formula; space group; functional; aggregate compressional wave velocity V_P [km s⁻¹]; S-wave velocity of the polycrystalline material [km s⁻¹]; θ_D from the mean sound velocity [K]
triclinic CdZnSi₂Sb₃P; No. 1; DFT-PBEsol; 4.472; 2.468; 276.6
SnPt3O8; C2/m; DFT-PBEsol; 5.608; 2.917; 436.4
cubic Ca₃PBr₃; No. 221; PET-MAD-S 1.6 (machine-learned potential); 4.788; 2.881; 309.2
cubic Mg₆NPSb₂; No. 225; SevenNet-l3i5 (machine-learned potential); 5.044; 2.845; 348.2
monoclinic Hf₂CrMn₂Fe; No. 12; DFT-PBEsol; 5.047; 2.554; 355.7
InAl5P6; C222; DFT-PBEsol; 7.035; 3.892; 466.5
orthorhombic LaY₃Se₆; No. 43; DFT-PBEsol; 3.786; 2.172; 233.4
tetragonal Pd₅Pt₃Si₄; No. 121; DFT-PBEsol; 4.928; 2.213; 300.4
cubic ZrPtCuAl; No. 216; MACE-MPA-0 (machine-learned potential); 4.518; 1.805; 240.8
orthorhombic Al₃BSbAs₃; No. 38; SevenNet-0 (machine-learned potential); 5.160; 2.711; 321.6
SiGe3N4; Pm; DFT-PBEsol; 6.229; 3.783; 515.8
Ti6Ru2Zn3Cd; I4mm; DFT-PBEsol; 5.706; 3.031; 407.2